{"formula": "Hf6RuPb2", "sg": "P-62m", "case": "(11-20) slab", "xc": "DFT-r2SCAN", "surface formation energy [J m⁻²]": 1.49}
{"formula": "TaPd7", "sg": "I4/mmm", "xc": "DFT-r2SCAN", "density ρ [g/cm3]": 12.73, "energy above the convex hull of competing phases [meV/atom]": 20, "cohesive energy E_c [eV/atom]": 4.91, "density of states at the Fermi level [per eV per atom]": 0.33}
{"formula": "Bi7FeAl8(BO3)16", "sg": "C2", "case": "(001) surface", "xc": "DFT-r2SCAN", "surface formation energy [J m⁻²]": 0.89}
{"formula": "As2Te2Se", "sg": "R-3m", "case": "interstitial N (N_i)", "xc": "the study of a defect (r²SCAN+rVV10, against HSE06's band edges)", "defect formation energy for a midgap Fermi level, minimized over the allowed atomic chemical potentials [eV]": 2.96, "formation energy of the interstitial with the Fermi level at midgap, referenced to the pure element [eV]": 1.93}
{"formula": "Ta2NbRe", "sg": "Fm-3m", "xc": "DFT-r2SCAN", "elongation of the equilibrium morphology": 1, "flatness of the Wulff polyhedron": 1, "weighted surface energy of the Wulff shape [J m⁻²]": 2.899, "formation energy of a 5 nm nanoparticle [eV/atom]": 0.105, "equilibrium morphology sphericity": 0.95}
{"formula": "Ba2MgTi3O9", "sg": "P4/mmm", "xc": "r²SCAN+rVV10", "ΔE_f [eV/atom]": -3.27}
{"formula": "Ni2GaS3", "sg": "Cc", "case": "neutral S vacancy", "xc": "DFT-r2SCAN", "change in net magnetic moment per vacancy [μ_B]": 0.63}
{"formula": "AgCuZnGeSe4", "sg": "I-4", "xc": "DFT-HSE06", "theoretical minimum direct band gap [eV]": 1.09, "bandgap calculated with spin–orbit coupling (SOC) [eV]": 1.01}
{"formula": "AgCuCdGeSe4", "sg": "I-4", "xc": "r²SCAN+rVV10", "volume per atom [Å3/atom]": 24.3}
{"formula": "Ti4BeN2", "sg": "Cmcm", "case": "(023) slab", "xc": "DFT-PBEsol", "work function Φ [eV]": 3.67}
{"formula": "BaPd3Au2", "sg": "Cmmm", "case": "(131) slab", "xc": "DFT-r2SCAN", "work function Φ [eV]": 3.95}
{"formula": "CaPd4Sb2", "sg": "P42/mnm", "case": "(301) slab", "xc": "DFT-r2SCAN", "surface formation energy [J m⁻²]": 1.00}
{"formula": "Ca7HgMo8O32", "sg": "I-4", "xc": "r²SCANh", "magnetic moment [μ_B/atom]": 0.00}
{"formula": "Mg2Sn2AsP3", "sg": "C2", "case": "Li on Mg's site", "xc": "a hydrogen-like model (on r²SCAN+rVV10's band mass)", "remark": "a hydrogen-like estimate", "distance of the deepest charge transition level from the closer band edge [eV]": 0.06, "dopant acceptor level above the VBM [eV]": 0.06}
{"formula": "Tl2MoO4", "sg": "C2", "xc": "DFT-r2SCAN", "theoretical energy gap [eV]": 3.51}
{"formula": "Mo8Cr", "sg": "I4/mmm", "xc": "DFT-r2SCAN", "bulk elastic modulus [GPa]": 245}